Calculated properties

| compound | space group | case | method | result |
|---|---|---|---|---|
| monoclinic BiSbO4 | C2/c | neutral Bi-on-Sb antisite, 36-atom cell | DFT (PBE) | average displacement of first-nearest-neighbor atoms away from the defect site 0.105 Å; largest atomic shift in the host crystal 0.137 Å |
| AuFeCr₂Te₆ | R3 | neutral point defect Vac_Cr (7-fold site), 30-atom cell | rVV10 | electronic density of states near the Fermi level (within about 0.4 eV) 0.729 states/eV per atom; spin polarization around the Fermi energy -15.10 %; net spin magnetization integrated over the cell 18.97 Bohr magnetons; largest local magnetic moment (spin contribution) 2.950 Bohr magnetons |